compound	symmetry	case	method	remark	result
HfAlSe	P4/nmm, no. 129	-	optB86b-vdW	-	volume per atom 19.2 Å³ per atom
Zn5S4Te	I-4m2	-	Stillinger-Weber (force field)	without LO-TO splitting	highest-frequency Γ mode without LO–TO splitting 457 1/cm
KTaN<sub>2</sub>	I-42d, no. 122	-	PBEsol	-	directionally averaged hole effective mass (harmonic mean) 0.951 mₑ; arithmetic mean of the Voigt and Reuss shear moduli 28.85 GPa; Hill Young's modulus E<sub>H</sub> 74.14 GPa; single-crystal elastic constant C11 114.3 GPa; single-crystal elastic constant C12 24.62 GPa
ordered Sn<sub>0.4</sub>Si<sub>0.6</sub>	Imm2, no. 44	at 3 GPa	r2SCAN	-	lowest ω<sub>opt</sub>(Γ) (< 0 if imaginary) 39.20 1/cm
CdZn2SSe2	Imm2	on the lattice of MgZn2SSe2	HSE06	-	theoretical bandgap energy 2.26 eV
HfZrSnSe<sub>6</sub>	R3, no. 146	-	vdW-DF-cx	-	density of states N(E) averaged over approximately E<sub>F</sub> ± 0.4 eV 0.264 states/eV per atom
Rh<sub>3</sub>Ru	Pm-3m, no. 221	constrained to the Rh<sub>3</sub>Co lattice	optB86b-vdW	without LO-TO splitting	highest-frequency Γ mode without LO–TO splitting 244 1/cm
CaPtP	P63/mmc	-	HSE06	-	lowest ω<sub>opt</sub>(Γ) (< 0 if imaginary) 57.67 1/cm
antiperovskite Sc<sub>3</sub>InN	-	-	r2SCAN	-	density of states N(E) averaged over approximately E<sub>F</sub> ± 0.2 eV 0.475 states/eV per atom; isotropically averaged Drude plasma energy 2.967 eV; direction-averaged resistivity scaling figure of merit (ρ<sub>0λ</sub>) 19.89 10⁻¹⁶ Ω m²
LuZrN<sub>2</sub>	R-3m, no. 166	-	PBEsol	-	heat of formation -1.96 eV atom⁻¹
Sn<sub>2</sub>Si<sub>2</sub>CGe<sub>3</sub>	Amm2, no. 38	-	LDA	-	density of states N(E) averaged over approximately E<sub>F</sub> ± 0.2 eV 0.142 states/eV per atom; arithmetic mean of the Voigt and Reuss shear moduli 45.10 GPa; Hill Young's modulus E<sub>H</sub> 113.9 GPa; isotropic Poisson ratio (VRH) 0.262; empirically predicted hardness H<sub>V</sub> 6.811 GPa; polycrystalline P-wave velocity 5.141 km s⁻¹
sodium tetrachloroindate	I-4, no. 82	-	LDA	-	lowest ω<sub>opt</sub>(Γ) (< 0 if imaginary) -29.79 1/cm
HfSn<sub>2</sub>S<sub>3</sub>Se<sub>3</sub>	R3, no. 146	-	r2SCAN+D3(BJ)	-	lowest ω<sub>opt</sub>(Γ) (< 0 if imaginary) 60.11 1/cm
Sr<sub>3</sub>Ti<sub>2</sub>SnO<sub>9</sub>	P-3m1, no. 164	-	r2SCAN	-	volume per atom 12.4 Å³ per atom
Na<sub>2</sub>SrBr<sub>4</sub>	C2/m, no. 12	-	HSE06+BSE	-	refractive index at 589 nm including excitonic effects 1.856
TiGaSi	Cmcm, no. 63	+1.6% strain along [010], no Poisson relaxation	CHGNet 0.3.0 (machine-learned potential)	without LO-TO splitting	highest-frequency Γ mode without LO–TO splitting 354 1/cm